Simulation summary

Calculations on intermetallic Ba2Cd (I4/mmm) with r2SCAN+rVV10 yield an average Bader volume of Ba of 43.0 Å^3 and an average Bader volume of Cd of 51.9 Å^3.
Calculations on intermetallic Mg6PtIn3 (Pnnm) with r2SCAN yield an average Bader volume of Mg of 8.2 Å^3, an average Bader volume of Pt of 49.4 Å^3 and an average Bader volume of In of 40.5 Å^3.